Computed values

| Crystal | Symmetry | Case | Theory | Remark | Result |
|---|---|---|---|---|---|
| low-density amorphous InGaZnO₄ (5.24 g/cm³) | - | O atom (bonded to 1 Ga and 2 Zn; 3.67 Å from the defect) at interstitial H (charge -1; as H on metal; nearest metals In at 1.7 Å, Ga at 2.7 Å, Zn at 3.0 Å, Zn at 3.3 Å and Ga at 3.5 Å) | LAK on r²SCAN geometries | such values missed their lab check; a learned potential made the glass; usually not the lowest form at this charge | quadrupole coupling C_Q of ¹⁷O -4.07 MHz |
| elemental silver (Ag) | Fm3̄m, no. 225 | gold–vacancy pair moving on the silver sublattice, path: the lowest for long-range travel | RPBE | a rival form or path lies close; the same calculation in PBEsol missed its lab check | lowest principal value of the saddle's elastic dipole less the ground state's orientation average (positive if it expands the crystal) 0.3 eV; middle principal value of the saddle's elastic dipole less the ground state's orientation average (positive if it expands the crystal) 0.7 eV; highest principal value of the saddle's elastic dipole less the ground state's orientation average (positive if it expands the crystal) 5.0 eV |